{"formula": "BaRh2P2 (barium rhodium phosphide)", "sg": "I4/mmm, #139", "case": "neutral Rh_P, 25-atom supercell, referenced to the pure elements", "xc": "r²SCAN", "defect formation enthalpy ΔH_f [eV]": 1.4}
{"formula": "HfZr3CN3", "sg": "P4mm, #99", "case": "W_Zr (next to 6 N), sublattice concentration 1/12", "xc": "HSE", "electronic DOS in a window of about ±0.4 eV centered on the Fermi energy [states/eV per atom]": 0.243}
{"formula": "Ag3SbSe3", "sg": "R-3, #148", "case": "As_Sb, sublattice concentration 1/4", "xc": "HSE", "computed largest gap near E_F [eV]": 1.006, "computed occupied-unoccupied gap [eV]": 1.006}
{"formula": "ordered Sn0.4Ge0.6", "sg": "I41, #80", "case": "neutral V_Sn, 30-atom simulation cell", "xc": "GGA-PBEsol", "electronic DOS in a window of about ±0.4 eV centered on the Fermi energy [states/eV per atom]": 0.271}
{"formula": "CaSc2SiN4", "sg": "Cmcm, #63", "case": "S_N (next to 1 Si), sublattice concentration 1/16", "xc": "HSE", "computed largest gap near E_F [eV]": 2.154, "computed occupied-unoccupied gap [eV]": 0.000}
{"formula": "intermetallic Ti5Ni3", "sg": "Im-3m, #229", "xc": "r²SCAN", "volume per atom [Å³/atom]": 14}
{"formula": "CsAgBr2", "sg": "P4/nmm", "case": "(100) surface, 10.4 Å film", "xc": "LDA", "computed energy gap [eV]": 1.9}
{"formula": "MoSnSe4 (molybdenum tin selenide)", "sg": "Pmmn, #59", "xc": "HSE", "computed energy gap [eV]": 0.0}